rVV10 predicts that S_Se (site 1 of 4) in ZrSn3Se8 (space group P-1) (1 in 16) has a substitution energy of -0.35 eV. r2SCAN+D3(BJ)-ATM predicts that Sc substituting for Ta (4-fold site) in Ta3Si (space group P1) (1 in 24) (remark: doubtful: it includes the strain energy of another functional's geometry) has a substitution energy of 0.06 eV. optPBE-vdW predicts that Ge_Sc in cubic ScN (1 in 27) (remark: doubtful: it includes the strain energy of another functional's geometry) has a substitution energy of 5.65 eV. PET-OMat-S (machine-learned potential) predicts that Li_Sn in IrSn2 (space group Fm-3m) (1 in 16) has a substitution energy of 0.02 eV.